compound; space group; case; method; remark; result
HfZrZn₂Ga₄; I4/mmm, No. 139; -; DFT-LDA; -; electronic DOS in a window of about ±0.2 eV centered on the Fermi energy 0.279 states/eV per atom
Pu₄SeS₃; Pm3̄m, No. 221; -; DFT-LDA; -; "electronic DOS in a window of about ±0.2 eV centered on the Fermi energy 3.217 states/eV per atom; spin polarisation near the Fermi level 88.93 %; maximum atom-resolved spin moment 4.759 μ_B"
AuSn₄InSb₄; P2, No. 3; -1.5% [001] uniaxial strain; DFT (PBEsol); doubtful; electronic DOS in a window of about ±0.2 eV centered on the Fermi energy 0.490 states/eV per atom
KU2Se6; Immm; -; r2SCAN meta-GGA; -; "electronic DOS in a window of about ±0.2 eV centered on the Fermi energy 0.223 states/eV per atom; spin polarisation near the Fermi level 61.16 %; maximum atom-resolved spin moment 2.020 μ_B"